First-principles data

Compound & Symmetry & Method & Result \\
\hline
Co15Pt5Cu3Ge (cobalt platinum copper germanide) & P-3m1 & r2SCAN & ρ 12.18 g cm⁻³; formation energy with respect to competing phases 43 meV per atom; atomization energy per atom 4.87 eV atom⁻¹; N(EF) 0.52 per eV per atom \\
ZrTiC2 & R-3m & r2SCAN & average surface energy of the equilibrium crystal shape 1.67 J/m^2; Wulff shape flatness 1.01; elongation of the Wulff shape 1; ECS sphericity 0.81; formation energy of a 5 nm nanoparticle -0.747 eV atom⁻¹ \\
lanthanum oxide (La2O3) & P6_3mc & r2SCAN+rVV10 & net magnetization 0.00 μ_B/atom \\
(101)-oriented intermetallic PtAg2 surface & Immm & r2SCAN+rVV10 & electron work function 4.89 eV \\